Computed values

formula  space group  method  remark  result
PbAcO2Br  I4mm  r2SCAN+rVV10  -  magnitude of e²qQ/h at the O site 2.68 MHz; highest-frequency O NQR line 0.730 MHz; electric field gradient (EFG) Vzz at bromine nuclei -3.93 ×10²¹ V/m²; electric field gradient asymmetry η at the bromine nucleus 0.00; magnitude of e²qQ/h at the Br site 29.4 MHz; highest-frequency Br NQR line 14.7 MHz
SbNSe  P21/c  HSE06  -  calculated band gap Eg 1.8 eV
Cs2 F6 La1 Li1  Fm-3m  r2SCAN  -  volume 18 A^3/atom
Cs4 Pb1 S12 U3  Im-3m  r2SCAN+rVV10  -  volume 29 A^3/atom
KLiHg2Cl6  R-3  r2SCAN+rVV10  -  conduction-band density-of-states effective mass 0.64 mₑ; CB effective density of states at 300 K 1.3e+19 cm^-3; energy of the next conduction band above the lowest one 0.85 eV; effective mass (holes) 4.3 mₑ; density of states effective mass of holes 14 mₑ; NV (300 K) 1.3e+21 cm^-3
Fe1 Nb1 P1  Pnma  r2SCAN  metallic, and in good metals electrons carry most of the heat  electronic part of the thermal conductivity at 300 K derived from the electrical resistivity via the W–F law 15 W/(m·K); ratio of bulk to shear moduli (K/G) 1.77; longitudinal wave velocity 7.67 km/s; transverse wave speed cT 4.36 km/s; average sound speed v_avg 4.85 km/s; Debye temperature 621 K; κ_min 1.7 W/(m·K)
Al2O3  P2/c  r2SCAN  -  electron effective mass me* at 27° from a 0.40 mₑ; electron effective mass perpendicular to that direction 0.41 mₑ
Cu4 Mg1 Rh1  F-43m  r2SCAN  -  ΔEf -0.1 eV/atom